Task: estimate the HSE06 hybrid DFT result for In<sub>3</sub>TiSn<sub>2</sub>O<sub>6</sub> in #15.
Answer: computed band gap 0.00 eV

Task: estimate the r2SCAN meta-GGA result for Ta<sub>2</sub>Mo<sub>2</sub>CN<sub>3</sub> in #156 (+1% axial strain along [0001] at fixed cross-section).
Answer: computed band gap 0.00 eV

Task: estimate the HSE06 hybrid DFT result for Hf<sub>2</sub>FeSi in #63 (remark: doubtful: it relaxed to a cell whose proportions differ from the given one's by over 8%).
Answer: computed band gap 0.00 eV

Q: What does PBEsol+DMFT give for MnAu<sub>3</sub> in #139 (remark: not the ground state)?
A: The computed band gap is 0.00 eV.

Q: What does HSE06 hybrid DFT give for Sr<sub>2</sub>NiI in #11 (same cell size and shape as Sr<sub>2</sub>PtI)?
A: The computed band gap is 0.00 eV.

Task: estimate the HSE06+D3 result for C<sub>7</sub>H<sub>9</sub>NO<sub>2</sub>S in #1 (at 2 GPa).
Answer: computed band gap 4.97 eV

Q: What does DFT (PBEsol) give for FeV2InN in P4/mmm (spins 120° spiral)?
A: The computed band gap is 0.00 eV.

Task: estimate the vdW-DF2 result for TaPtSe<sub>4</sub> in #164 (P-3m1 configuration, 0% heteroatomic pairs).
Answer: computed band gap 0.00 eV

Task: estimate the WC result for Ba<sub>4</sub>HgPb<sub>2</sub> in #166.
Answer: computed band gap 0.18 eV

Task: estimate the rVV10 result for La<sub>2</sub>SnBr<sub>2</sub> in #166 (+2% biaxial strain parallel to (0001)).
Answer: computed band gap 0.28 eV

Q: What does HSE06 hybrid DFT give for InAlPAs in #25?
A: The computed band gap is 1.87 eV.

Task: estimate the HSE06 hybrid DFT result for Ru<sub>3</sub>CoAl<sub>4</sub> in #139.
Answer: computed band gap 0.00 eV